DFT results

amorphous InGaZnO4 of low density (4.75 g/cm³) was studied in r²SCAN (remark: a learned potential made the glass; sensitive to soft modes), where its ionic part of the static dielectric constant equals 5.0.

amorphous In-Ga-Sn oxide (In:Ga:Sn = 1:1:1) was studied in r²SCAN (remark: a learned potential made the glass; not checked against measurements; sensitive to soft modes), where its ionic part of the static dielectric constant equals 10.0.

amorphous In-Zn oxide (In:Zn = 1:1) was studied in r²SCAN (remark: a learned potential made the glass; sensitive to soft modes), where its ionic part of the static dielectric constant equals 10.6.

Within r²SCAN, amorphous indium-gallium-zinc oxide with a cation ratio of In:Ga:Zn = 1:2:1 (remark: a learned potential made the glass; sensitive to soft modes) is found to have an ionic part of the static dielectric constant of 8.7.

amorphous In-Ga-Zn oxide (In:Ga:Zn = 2:3:1) was studied in r²SCAN (remark: a learned potential made the glass; sensitive to soft modes), where its ionic part of the static dielectric constant equals 9.4.